First-principles data

ordered InP0.2As0.8 (I-4m2) by LDA -> frequency of the lowest Γ-point optical mode (negative values denote imaginary frequencies) 43.59 cm-1
SrAgBi (I4_1md), P = 1 GPa by MACE-MPA-0 (machine-learned potential) -> frequency of the lowest Γ-point optical mode (negative values denote imaginary frequencies) 31.75 cm-1
manganese fluorotitanate (MnTiF6) (Fm-3m), -1% axial strain in the [111] direction by r²SCAN -> frequency of the lowest Γ-point optical mode (negative values denote imaginary frequencies) -41.69 cm-1
MgCd2Zn3S6 (P3m1) by MACE-MPA-0 (machine-learned potential) -> frequency of the lowest Γ-point optical mode (negative values denote imaginary frequencies) 27.55 cm-1
AuCuGa2O4 (P-6m2), on the lattice of AgCuGa2O4 by PBEsol -> frequency of the lowest Γ-point optical mode (negative values denote imaginary frequencies) 50.75 cm-1
V2W (I4/mmm) by rev-vdW-DF2 -> frequency of the lowest Γ-point optical mode (negative values denote imaginary frequencies) 204.9 cm-1
HgBe3Se4 (P-43m) by PET-OMat-S (machine-learned potential) -> frequency of the lowest Γ-point optical mode (negative values denote imaginary frequencies) 58.47 cm-1
gallium iron oxide (FeGaO3) (P6_3/mmc) by CHGNet 0.3.0 (machine-learned potential) (remark: not the ground state) -> frequency of the lowest Γ-point optical mode (negative values denote imaginary frequencies) 76.64 cm-1